{"compound": "MoC", "space_group": "P-6m2, No. 187", "system": "palladium impurity atoms dissolved, rich limits from the elemental reference phases or the onset of spontaneous vacancy formation, neglecting secondary compound phases", "method": "r2SCAN", "remark": "this method missed its lab check", "equilibrium activation energy Q for diffusion via Mo vacancies in the Mo-rich limit, measured from its lowest-energy site [eV]": 8.37, "activation energy for Mo-vacancy-mediated diffusion at equilibrium under C-rich conditions, referenced to the most stable site [eV]": 7.95}
{"compound": "AlMo3", "space_group": "Pm-3n, No. 223", "system": "tungsten impurity atoms dissolved, rich limits from the elemental reference phases or the onset of spontaneous vacancy formation, neglecting secondary compound phases", "method": "r2SCAN", "remark": "this method missed its lab check", "equilibrium activation energy Q for diffusion via Mo vacancies in the Mo-rich limit, measured from its lowest-energy site [eV]": 6.89, "activation energy for Mo-vacancy-mediated diffusion at equilibrium under Al-rich conditions, referenced to the most stable site [eV]": 6.55}
{"compound": "MoN", "space_group": "Pnma, No. 62", "system": "vanadium impurity atoms dissolved, rich limits from the elemental reference phases or the onset of spontaneous vacancy formation, neglecting secondary compound phases", "method": "optB86b-vdW on r2SCAN geometries", "remark": "the same calculation in r2SCAN missed its lab check; the perfect host can distort, which makes this less sure; this route is in doubt", "equilibrium activation energy Q for diffusion via Mo vacancies in the Mo-rich limit, measured from its lowest-energy site [eV]": 3.62, "activation energy for Mo-vacancy-mediated diffusion at equilibrium under N-rich conditions, referenced to the most stable site [eV]": 2.55}
{"compound": "MoP", "space_group": "P-6m2, No. 187", "system": "manganese impurity atoms dissolved, rich limits from the elemental reference phases or the onset of spontaneous vacancy formation, neglecting secondary compound phases", "method": "r2SCAN", "remark": "this method missed its lab check", "equilibrium activation energy Q for diffusion via Mo vacancies in the Mo-rich limit, measured from its lowest-energy site [eV]": 6.04, "activation energy for Mo-vacancy-mediated diffusion at equilibrium under P-rich conditions, referenced to the most stable site [eV]": 4.63}